Computed values

Zn-Ta co-doped wurtzite GaN with 16.7% Zn and 8.33% Ta on the cation sites, stress-free, one quasi-random Ga36Zn8Ta4N48 cell, single domain | DFT-LDA (remark: not checked against measurements) | stress-form piezoelectric constant (e33): 0.95 C/m2 | stress-form piezoelectric constant (e31): -0.40 C/m2 | stress-form piezoelectric constant (e15): -0.26 C/m2 | e31,f: -0.70 C/m2
low-density amorphous InGaZnO4 (5.53 g/cm³), O atom (bonded to 4 In; 3.49 Å from the defect) at interstitial H (charge +1; as a hydroxyl; nearest metals In at 2.6 Å, In at 2.6 Å, In at 2.7 Å, Ga at 2.8 Å and Ga at 2.8 Å) | r2SCAN meta-GGA (remark: such values missed their lab check; a learned potential made the glass; includes a lasting rearrangement of the glass) | ¹⁷O C_Q: 3.22 MHz | EFG tensor asymmetry: 0.35